Calculated properties

revPBE+D3(BJ) gives AlAsB2N2 (Cm, No. 8) an E_f of -0.49 eV atom⁻¹. PBEsol predicts that CoIn3 (P42/mnm, No. 136) has an E_f of -0.02 eV atom⁻¹. PBE predicts that BaO6Pb2Sr (P4/mmm, No. 123) has an E_f of -1.63 eV atom⁻¹. optB88-vdW predicts that ZrWSi2 (Pmmm) (remark: doubtful: it includes the strain energy of another functional's geometry) has an E_f of -0.05 eV atom⁻¹. PBE gives Ge3Si (P-4m2, No. 115) an E_f of 0.02 eV atom⁻¹. PET-OMat-S (machine-learned potential) gives AsIn4Sb3 (R3m, No. 160) an E_f of -0.13 eV atom⁻¹. MS2 gives ZnTe (Cmcm) (remark: doubtful: it includes the strain energy of another functional's geometry) an E_f of -0.13 eV atom⁻¹. In experiments on ZnTe (zincblende, F-43m), the formation enthalpy is -120.5 kJ/mol (298 K). MS2 gives fluorite-type O2Sn an E_f of -1.68 eV atom⁻¹. In the lab, O2Sn (rutile, P42/mnm) shows a formation enthalpy of -138.8 kcal/mol. rev-vdW-DF2 gives S5Se5Sn3W2 (P3m1, No. 156) an E_f of -0.36 eV atom⁻¹. r2SCAN predicts that Si2Sn2Sr (P-3m1, No. 164) (remark: doubtful: it includes the strain energy of another functional's geometry) has an E_f of -0.10 eV atom⁻¹. revPBE predicts that BaNaNbO6Zr (F-43m, No. 216) (remark: doubtful: it includes the strain energy of another functional's geometry) has an E_f of -2.65 eV atom⁻¹. revPBE+D3 predicts that Cd3S2Se (Imm2, No. 44) has an E_f of -0.70 eV atom⁻¹.